DFT results

PBEsol predicts that a neutral B interstitial in Ti6Ga2N (space group P4/mmm) (36-atom cell, from the pure elements) (remark: doubtful: the cell's symmetry or starting geometry may have kept it from a lower structure) has a formation enthalpy of 0.55 eV.